Simulation summary

We ran Boltzmann equation in PET-MAD, on a structure that the potential relaxed and DFT didn't on Cu3ZrTeI5 in P31 (temperature: 300) and found that its mean width of the phonons, as a share of their frequency, at 300 K by the Boltzmann equation in a learned potential is 39.97 %. We ran Boltzmann equation in PET-MAD, on a structure that the potential relaxed and DFT didn't on AgBaHgAlTe4 in No. 144 (temperature: 300) and found that its mean width of the phonons, as a share of their frequency, at 300 K by the Boltzmann equation in a learned potential is 15.60 %. When Tl2SiTe4 in Pnma (temperature: 300) is calculated with Boltzmann equation in PET-MAD, on a structure that the potential relaxed and DFT didn't, the mean width of the phonons, as a share of their frequency, at 300 K by the Boltzmann equation in a learned potential is 8.61 %. We ran Boltzmann equation in PET-MAD, on a structure that the potential relaxed and DFT didn't on TlInS2 in R-3m (temperature: 300) and found that its mean width of the phonons, as a share of their frequency, at 300 K by the Boltzmann equation in a learned potential is 8.39 %. We ran Boltzmann equation in PET-MAD, on a structure that the potential relaxed and DFT didn't on YTaRu4Sn2 in No. 123 (temperature: 300) and found that its mean width of the phonons, as a share of their frequency, at 300 K by the Boltzmann equation in a learned potential is 0.35 %, its share of the lattice thermal conductivity that is tunnelling between modes at 300 K by the Boltzmann equation in a learned potential is 1.13 %, its share of the heat-carrying phonons' scattering that is by four-phonon collisions at 300 K by the Boltzmann equation in a learned potential is 5.5 % and its free path beyond which half of the heat is carried at 300 K by the Boltzmann equation in a learned potential is 27.0 nm. We ran Boltzmann equation in PET-MAD, on a structure that the potential relaxed and DFT didn't on Cs2AgYCdTe4 in No. 62 (temperature: 300) and found that its mean width of the phonons, as a share of their frequency, at 300 K by the Boltzmann equation in a learned potential is 16.20 %. We ran Boltzmann equation in PET-OMat, on a structure that the potential relaxed and DFT didn't on Mn3H2F8 in No. 12 (temperature: 300) and found that its mean width of the phonons, as a share of their frequency, at 300 K by the Boltzmann equation in a learned potential is 7.07 %, its share of the lattice thermal conductivity that is tunnelling between modes at 300 K by the Boltzmann equation in a learned potential is 23.47 %, its share of the heat-carrying phonons' scattering that is by four-phonon collisions at 300 K by the Boltzmann equation in a learned potential is 28.1 % and its free path beyond which half of the heat is carried at 300 K by the Boltzmann equation in a learned potential is 6.1 nm. We ran Boltzmann equation in PET-OMat, on a structure that the potential relaxed and DFT didn't on Mg4VO5 in No. 166 (temperature: 300) and found that its mean width of the phonons, as a share of their frequency, at 300 K by the Boltzmann equation in a learned potential is 0.89 %, its share of the heat-carrying phonons' scattering that is by four-phonon collisions at 300 K by the Boltzmann equation in a learned potential is 10.7 % and its free path beyond which half of the heat is carried at 300 K by the Boltzmann equation in a learned potential is 17.8 nm. We ran Boltzmann equation in PET-OMat, on a structure that the potential relaxed and DFT didn't on K3Ni2O4 in No. 63 (temperature: 300) and found that its mean width of the phonons, as a share of their frequency, at 300 K by the Boltzmann equation in a learned potential is 2.87 %, its share of the lattice thermal conductivity that is tunnelling between modes at 300 K by the Boltzmann equation in a learned potential is 15.46 %, its share of the heat-carrying phonons' scattering that is by four-phonon collisions at 300 K by the Boltzmann equation in a learned potential is 10.6 % and its free path beyond which half of the heat is carried at 300 K by the Boltzmann equation in a learned potential is 6.6 nm. When CdInTeI in No. 160 (temperature: 300) is calculated with Boltzmann equation in PET-MAD, on a structure that the potential relaxed and DFT didn't, the mean width of the phonons, as a share of their frequency, at 300 K by the Boltzmann equation in a learned potential is 10.20 %. We ran Boltzmann equation in PET-OMat, on a structure that the potential relaxed and DFT didn't on CdInTeBr in No. 160 (temperature: 300) and found that its mean width of the phonons, as a share of their frequency, at 300 K by the Boltzmann equation in a learned potential is 12.10 %. We ran Boltzmann equation in PET-OMat, on a structure that the potential relaxed and DFT didn't on Mg3NiO4 in Pm-3m (temperature: 300) and found that its mean width of the phonons, as a share of their frequency, at 300 K by the Boltzmann equation in a learned potential is 1.20 %, its share of the lattice thermal conductivity that is tunnelling between modes at 300 K by the Boltzmann equation in a learned potential is 2.00 %, its share of the heat-carrying phonons' scattering that is by four-phonon collisions at 300 K by the Boltzmann equation in a learned potential is 7.0 % and its free path beyond which half of the heat is carried at 300 K by the Boltzmann equation in a learned potential is 94.6 nm. We ran Boltzmann equation in PET-MAD, on a structure that the potential relaxed and DFT didn't on ZnV2O6 in No. 12 (temperature: 300) and found that its mean width of the phonons, as a share of their frequency, at 300 K by the Boltzmann equation in a learned potential is 12.82 %. We ran Boltzmann equation in PET-MAD, on a structure that the potential relaxed and DFT didn't on CsKHgGeTe4 in C2/c (temperature: 300) and found that its mean width of the phonons, as a share of their frequency, at 300 K by the Boltzmann equation in a learned potential is 8.20 %. We ran Boltzmann equation in PET-MAD, on a structure that the potential relaxed and DFT didn't on CsF in No. 194 (temperature: 300) and found that its mean width of the phonons, as a share of their frequency, at 300 K by the Boltzmann equation in a learned potential is 13.77 %. We ran Boltzmann equation in PET-MAD, on a structure that the potential relaxed and DFT didn't on BaSrCu4O4 in No. 119 (temperature: 300) and found that its mean width of the phonons, as a share of their frequency, at 300 K by the Boltzmann equation in a learned potential is 27.11 %. We ran Boltzmann equation in PET-MAD, on a structure that the potential relaxed and DFT didn't on Cs5SiBiAs2 in No. 11 (temperature: 300) and found that its mean width of the phonons, as a share of their frequency, at 300 K by the Boltzmann equation in a learned potential is 8.49 %. We ran Boltzmann equation in PET-MAD, on a structure that the potential relaxed and DFT didn't on K2TiCl6 in P21/c (temperature: 300) and found that its mean width of the phonons, as a share of their frequency, at 300 K by the Boltzmann equation in a learned potential is 17.10 %. When Ca2CdBi2 in Cmc21 (temperature: 300) is calculated with Boltzmann equation in PET-MAD, on a structure that the potential relaxed and DFT didn't, the mean width of the phonons, as a share of their frequency, at 300 K by the Boltzmann equation in a learned potential is 8.18 %. We ran Boltzmann equation in PET-OMat, on a structure that the potential relaxed and DFT didn't on Pb3BiNiNb3O13 in Cc (temperature: 300) and found that its mean width of the phonons, as a share of their frequency, at 300 K by the Boltzmann equation in a learned potential is 11.59 %. When Cs2Hg2CdSiTe6 in No. 15 (temperature: 300) is calculated with Boltzmann equation in PET-MAD, on a structure that the potential relaxed and DFT didn't, the mean width of the phonons, as a share of their frequency, at 300 K by the Boltzmann equation in a learned potential is 10.04 %. When Zn2SnO4 in No. 148 (temperature: 300) is calculated with Boltzmann equation in PET-MAD, on a structure that the potential relaxed and DFT didn't, the mean width of the phonons, as a share of their frequency, at 300 K by the Boltzmann equation in a learned potential is 8.48 %. When AgCuSc2Te4 in No. 160 (temperature: 300) is calculated with Boltzmann equation in PET-MAD, on a structure that the potential relaxed and DFT didn't, the mean width of the phonons, as a share of their frequency, at 300 K by the Boltzmann equation in a learned potential is 8.42 %. When ordered TlSe0.5S0.5 in No. 127 (temperature: 300) is calculated with Boltzmann equation in PET-MAD, on a structure that the potential relaxed and DFT didn't, the mean width of the phonons, as a share of their frequency, at 300 K by the Boltzmann equation in a learned potential is 19.05 %. We ran Boltzmann equation in PET-MAD, on a structure that the potential relaxed and DFT didn't on Cs2Si2Te2Se3 in No. 198 (temperature: 300) and found that its mean width of the phonons, as a share of their frequency, at 300 K by the Boltzmann equation in a learned potential is 8.21 %. We ran Boltzmann equation in PET-OMat, on a structure that the potential relaxed and DFT didn't on CsV2O5 in No. 14 (temperature: 300) and found that its mean width of the phonons, as a share of their frequency, at 300 K by the Boltzmann equation in a learned potential is 14.98 %. We ran Boltzmann equation in PET-MAD, on a structure that the potential relaxed and DFT didn't on KHf2P3O12 in No. 167 (temperature: 300) and found that its mean width of the phonons, as a share of their frequency, at 300 K by the Boltzmann equation in a learned potential is 9.12 %. When AlCrF6 in No. 148 (temperature: 300) is calculated with Boltzmann equation in PET-OMat, on a structure that the potential relaxed and DFT didn't, the mean width of the phonons, as a share of their frequency, at 300 K by the Boltzmann equation in a learned potential is 1.52 %, the share of the lattice thermal conductivity that is tunnelling between modes at 300 K by the Boltzmann equation in a learned potential is 3.60 %, the share of the heat-carrying phonons' scattering that is by four-phonon collisions at 300 K by the Boltzmann equation in a learned potential is 8.3 % and the free path beyond which half of the heat is carried at 300 K by the Boltzmann equation in a learned potential is 14.3 nm. We ran Boltzmann equation in PET-MAD, on a structure that the potential relaxed and DFT didn't on Cs2WO2F4 in No. 44 (temperature: 300) and found that its mean width of the phonons, as a share of their frequency, at 300 K by the Boltzmann equation in a learned potential is 26.30 %. We ran Boltzmann equation in PET-MAD, on a structure that the potential relaxed and DFT didn't on NaCuTe in F-43m (temperature: 300) and found that its mean width of the phonons, as a share of their frequency, at 300 K by the Boltzmann equation in a learned potential is 12.71 %. When Cs2WO2Cl2F2 in No. 44 (temperature: 300) is calculated with Boltzmann equation in PET-MAD, on a structure that the potential relaxed and DFT didn't, the mean width of the phonons, as a share of their frequency, at 300 K by the Boltzmann equation in a learned potential is 32.60 %. We ran Boltzmann equation in PET-MAD, on a structure that the potential relaxed and DFT didn't on Cu2HgTiTe4 in No. 111 (temperature: 300) and found that its mean width of the phonons, as a share of their frequency, at 300 K by the Boltzmann equation in a learned potential is 35.89 %.